Computed values

According to LAK on r2SCAN geometries, an O atom (bonded to 2 Ga and 1 Zn; 3.89 Å from the defect) at interstitial H (charge -1; as a hydroxyl; nearest metals Ga at 2.4 Å, Ga at 2.5 Å, Ga at 2.5 Å, Ga at 2.6 Å and Zn at 2.6 Å) in a-GaZnO (Ga:Zn = 5:1) (remark: such values missed their lab check; a learned potential made the glass; metals trap two of the electrons; includes a lasting rearrangement of the glass) has a ¹⁷O C_Q of 5.53 MHz. According to LAK on r2SCAN geometries, an O atom (bonded to 1 In and 3 Zn; 3.88 Å from the defect) at interstitial H (charge -1; as a hydroxyl; nearest metals Zn at 2.6 Å, Zn at 2.6 Å, In at 2.7 Å, In at 2.7 Å and Zn at 3.0 Å) in a-InZnO (In:Zn = 1:1) (remark: such values missed their lab check; a learned potential made the glass; it may ionize in a larger cell; metals trap two of the electrons, and in HSE06 such forms are almost never as stable as charge +1; includes a lasting rearrangement of the glass) has a ¹⁷O C_Q of -1.74 MHz. According to HSE06 on r2SCAN geometries, an O atom (bonded to 1 Ga and 3 Zn at 1.88 to 2.07 Å) in amorphous indium gallium zinc oxide with an atomic ratio of In:Ga:Zn = 2:3:1 (non-defective cell, melt-quench realization 5) (remark: such values missed their lab check; a learned potential made the glass) has a ¹⁷O C_Q of -2.15 MHz. According to LAK on r2SCAN geometries, an O atom (bonded to 3 In and 1 Ga; 2.86 Å from the defect) at an O vacancy holding one H (charge -1; as H on metal; the missing O was bonded to 2 In and 1 Ga; nearest metals Ga at 1.7 Å, In at 1.8 Å, In at 2.2 Å, Ga at 3.1 Å and Ga at 3.4 Å) in amorphous In-Ga-Zn oxide (In:Ga:Zn = 3:2:1) (remark: such values missed their lab check; a learned potential made the glass; it may ionize in a larger cell; metals trap two of the electrons, and in HSE06 such forms are almost never as stable as charge +1) has a ¹⁷O C_Q of -1.00 MHz. At the LAK on r2SCAN geometries level, an O atom (bonded to 3 In and 1 Ga; 3.24 Å from the defect) at an O vacancy (charge 0; the missing O was bonded to 2 In and 1 Ga; nearest metals Ga at 1.6 Å, In at 2.0 Å, In at 2.6 Å, In at 3.1 Å and In at 3.4 Å) in amorphous In-Ga oxide (In:Ga = 2:1) (remark: such values missed their lab check; a learned potential made the glass) shows a ¹⁷O C_Q of 1.56 MHz. According to HSE06 on r2SCAN geometries, an O atom (bonded to 1 In, 1 Ga and 2 Zn; 2.79 Å from the defect) at interstitial H (charge -1; as H on metal; nearest metals Zn at 1.6 Å, Zn at 1.8 Å, Ga at 2.5 Å, Zn at 3.1 Å and In at 3.2 Å) in amorphous indium gallium zinc oxide with an atomic ratio of In:Ga:Zn = 1:3:6 (remark: such values missed their lab check; a learned potential made the glass; usually not the lowest form at this charge) has a ¹⁷O C_Q of 1.60 MHz. According to HSE06 on r2SCAN geometries, an O atom (bonded to 2 Ga and 1 Zn; 3.09 Å from the defect) at interstitial H (charge -1; as a hydroxyl; nearest metals Ga at 2.5 Å, Zn at 2.5 Å, Zn at 2.5 Å, Ga at 3.0 Å and Ga at 3.0 Å) in amorphous Ga-Zn oxide (Ga:Zn = 2:1) (remark: such values missed their lab check; a learned potential made the glass; metals trap two of the electrons; includes a lasting rearrangement of the glass) has a ¹⁷O C_Q of 5.26 MHz. At the DFT (r2SCAN) level, an O atom (bonded to 3 Ga; 2.93 Å from the defect) at an O vacancy (charge 0; the missing O was bonded to 3 Ga; nearest metals Ga at 1.4 Å, Ga at 1.6 Å, Ga at 2.3 Å, Ga at 3.1 Å and Ga at 3.6 Å) in amorphous Ga2O3 (remark: such values missed their lab check; a learned potential made the glass) shows a ¹⁷O C_Q of 6.38 MHz and an asymmetry ηQ of the quadrupole coupling tensor of 0.64.